Formula  Space group  Case  Theory  Remark  Result
BaPb2MgO  No. 123  -  HSE06 hybrid DFT  -  calculated electronic band gap 0.0 eV
K2CaSn2S4  No. 12  -  DFT (PBEsol)  -  cell length a 16.15 Å; lattice constant b 4.031 Å; cell length c 10.27 Å; ρ_calc 2.979 g/cm^3; mean NN distance 2.695 Å; β angle of the conventional unit cell 126.2 °
VMo  No. 227  -  r2SCAN-L  -  average volume per atom 15 Å^3/atom
Cd3InAlS6  No. 160  -  optB88-vdW+U  -  calculated electronic band gap 0.0 eV
TlCdFI2  P21/m  on the lattice of TlCdFBr2  r2SCAN+rVV10  -  calculated min. direct gap 2.844 eV
NbRh3Ga2  P4/mmm  -  PET-OMat-S (machine-learned potential)  -  Hill-averaged shear modulus GH 88.24 GPa; Young's modulus (Voigt–Reuss–Hill average) 230.0 GPa; elastic stiffness c11 326.7 GPa; elastic stiffness c12 113.1 GPa; elastic stiffness c13 146.7 GPa; elastic stiffness c33 290.4 GPa
CaMn2O8  No. 164  -  DFT-LDA  without LO-TO splitting  highest-frequency Γ mode without LO–TO splitting 1022 cm⁻¹
WZrGe2  No. 187  -  PET-OMAD-S (machine-learned potential)  doubtful: it relaxed to a cell whose proportions differ from the given one's by over 8%; without LO-TO splitting  highest-frequency Γ mode without LO–TO splitting 300 cm⁻¹
Ba2AuCu2  R-3m  -  HSE06 hybrid DFT  doubtful  DOS within ~0.2 eV of EF 0.566 states/eV per atom
Ba2Sc2Ag2Te5Se  No. 38  -  SG4  -  average volume per atom 28 Å^3/atom
TaAu3  I4/mmm  -  SevenNet-l3i5 (machine-learned potential)  -  average volume per atom 18 Å^3/atom
Ti3C2N  No. 139  -  HSE06 hybrid DFT  -  bulk modulus 291 GPa